Simulation summary

| Compound | Functional | Remark | Vacuum work function of the separated metal slab [eV] |
|---|---|---|---|
| largely disordered IrTi on an Al2O3 substrate, with 7 O/nm² at the interface | r2SCAN | a learned potential made the glass | 4.637 |